DFT results

We ran DFT-LDA on a (110)-oriented surface of Heusler alloy Ru2TiGe (10.6 Å film) and found that its theoretical band gap is 0.0 eV. We ran DFT-LDA on the (11-20) surface of InSnSb (R3m) (4.2 Å film) and found that its theoretical band gap is 0.0 eV. We ran DFT (PBEsol) on the (11-20) surface of RbK4CuSb2 (R-3m) (11.8 Å film) and found that its theoretical band gap is 0.4 eV. We ran BLYP on a (11-20)-oriented film of magnesium yttrium arsenide (Mg2YAs2) (about 11 Å thick (on the ordered crystal's own axes), with In for the outermost Mg) and found that its theoretical band gap is 0.0 eV. When a (110)-oriented surface of intermetallic Ag4Cu3 (C2/m, monoclinic) (10.9 Å film) is calculated with r2SCAN meta-GGA, the theoretical band gap is 0.0 eV. When VSe2 (P63/mmc) is calculated with HSE06+D3(BJ), the theoretical band gap is 0.0 eV. We ran HSE06 hybrid DFT on a (110)-oriented surface of intermetallic CoNiCuAl3 (P4mm, tetragonal) (8.1 Å film) and found that its theoretical band gap is 0.0 eV. When Ba4SrAu (P21/m) is calculated with HISS, the theoretical band gap is 0.0 eV. When the (101) surface of Ir2AuSi2 (I4/mmm) (6.9 Å film) is calculated with HSE06 hybrid DFT, the theoretical band gap is 0.0 eV. We ran HSE06 hybrid DFT on hafnium zirconium copper silicide (HfZrCuSi4) (Cmcm, orthorhombic) and found that its theoretical band gap is 0.0 eV. When intermetallic Ti2MoPt (P4/mmm, tetragonal) is calculated with HSE06 hybrid DFT, the theoretical band gap is 0.0 eV. When a (010)-oriented surface of scandium rhodium cobalt germanide (Sc3RhCo2Ge3) (Amm2, orthorhombic) (22.1 Å film) is calculated with r2SCAN meta-GGA, the theoretical band gap is 0.0 eV. Experimentally, bulk Au3Cu (ordered L1_2, Pm-3m) has a band gap of 0 eV (metallic, no gap). When a (11-20)-oriented surface of intermetallic Au3Cu (R-3m, rhombohedral) (5.7 Å film) is calculated with HSE06 hybrid DFT, the theoretical band gap is 0.0 eV. When Al5N3As2 (C2, monoclinic) is calculated with HSE06 hybrid DFT, the theoretical band gap is 1.7 eV. When Sr4SiGeF16 (C2/m, monoclinic) is calculated with DD-r2SCANH, the theoretical band gap is 11.6 eV. We ran HSE12 on a (100)-oriented surface of intermetallic Ta5Co (Cmmm, orthorhombic) (9.1 Å film) and found that its theoretical band gap is 0.0 eV. When a (100)-oriented surface of intermetallic Ca2LaIr (Pnma, orthorhombic) (11.3 Å film) is calculated with HSE12s, the theoretical band gap is 0.0 eV. We ran HSE06 hybrid DFT on Rb3KGe2I8 (Amm2, orthorhombic) and found that its theoretical band gap is 1.5 eV. When an atomically thin sheet of NpSeO5 (P21/m, monoclinic) (2 layers) is calculated with rVV10 (remark: doubtful), the theoretical band gap is 0.3 eV. We ran r2SCAN meta-GGA on magnesium lead sulfide (MgPb3S4) (R-3m, rhombohedral) and found that its theoretical band gap is 0.6 eV. We ran HSE06 hybrid DFT on a (110)-oriented surface of lead tin selenide (Pb3SnSe4) (P4/mmm, tetragonal) (6.1 Å film) and found that its theoretical band gap is 1.7 eV. When palladium gold tin antimonide (PdAuSn6Sb2) (C2, monoclinic) is calculated with DFT (PBEsol), the theoretical band gap is 0.0 eV. When Al5PAsSb3 (R3m, rhombohedral) is calculated with DFT-LDA, the theoretical band gap is 0.3 eV. We ran HSE06+D3(BJ) on niobium titanium tin sulfide (NbTi2Sn2S10) (C2/m, monoclinic) and found that its theoretical band gap is 0.0 eV.